Simulation summary

When As1 Cs2 I6 K1 in Fm3̄m, #225 is calculated with r²SCAN (remark: doubtful), the hole mass (harmonic mean over directions) is 1.191 m_e.
We ran LDA on O8 Si3 Ti1 in Immm, #71 and found that its hole mass (harmonic mean over directions) is 1.499 m_e.
We ran GGA-PBE on Hf1 O6 Sr2 Ti1 in P4/mmm, #123 (10 GPa) (remark: doubtful) and found that its hole mass (harmonic mean over directions) is 1.233 m_e.
When Ge1 Hf1 Mg4 O8 in P3m1, #156 is calculated with GGA-PBE, the hole mass (harmonic mean over directions) is 3.106 m_e.
When normal spinel CoGa₂O₄ (+2% [110] uniaxial strain, lateral dimensions fixed) is calculated with GGA-PBE (remark: doubtful), the hole mass (harmonic mean over directions) is 3.366 m_e.
We ran r²SCAN on tetragonal Ruddlesden-Popper Sr₃Hf₂O₇ in I4/mmm, #139 (6 GPa) and found that its hole mass (harmonic mean over directions) is 1.367 m_e.
We ran GGA-PBEsol on Al3 Cd1 Ga1 O8 Zn1 in R3m, #160 ((0001)-plane biaxial strain: +1.5%) and found that its hole mass (harmonic mean over directions) is 1.716 m_e, its energy relative to the unstrained cell is 4.896 meV/atom and its mean in-plane stress, positive in tension is 5.055 GPa.
We ran GGA-PBEsol on Al1 Ga2 In1 O6 in R3, #146 and found that its hole mass (harmonic mean over directions) is 1.647 m_e.
We ran vdW-DF-cx on Al2 Ga2 In1 P5 in Imm2, #44 ((010)-plane biaxial strain: -3.6%) and found that its hole mass (harmonic mean over directions) is 0.268 m_e, its energy relative to the unstrained cell is 28.80 meV/atom and its mean in-plane stress, positive in tension is -5.969 GPa.
We ran LDA on Hf3ZrO8 in P1 and found that its hole mass (harmonic mean over directions) is 1.855 m_e.
When corundum-type Mg₄Ta₂O₉ in P3̄c1, #165 ((112̄0)-plane biaxial strain: -2.4%) is calculated with r²SCAN, the hole mass (harmonic mean over directions) is 1.256 m_e, the energy relative to the unstrained cell is 13.05 meV/atom and the mean in-plane stress, positive in tension is -8.114 GPa.
We ran GFN1-xTB (tight binding) on wurtzite CuCl in P63mc (+0.8% uniaxial strain along [1-100]) and found that its hole mass (harmonic mean over directions) is 2.678 m_e, its energy relative to the unstrained cell is 0.147 meV/atom and its uniaxial stress, positive in tension is 0.288 GPa. As measured, unstrained CuCl (F-43m) has a hole mass of 1.8 m_e (from exciton reduced and total masses, exciton spectroscopy).
When Bi1 Cl3 in P6₃/m, #176 is calculated with r²SCAN (remark: doubtful: the result may have an error that comes from the set-up or the analysis), the hole mass (harmonic mean over directions) is 1.883 m_e.
We ran PBE+D3 on Cl2 Mg1 in P4₂/mnm, #136 ((001)-plane biaxial strain: +1%) and found that its hole mass (harmonic mean over directions) is 1.549 m_e, its energy relative to the unstrained cell is 0.888 meV/atom and its mean in-plane stress, positive in tension is 0.622 GPa.
We ran GGA-PBEsol on Zn3InScO6 in R3m (on the lattice of Zn3InGaO6) and found that its hole mass (harmonic mean over directions) is 0.998 m_e.
We ran GFN1-xTB (tight binding) on GeSi5 in Pm (remark: doubtful: the gap is so narrow that the bands may be inverted) and found that its hole mass (harmonic mean over directions) is 0.284 m_e.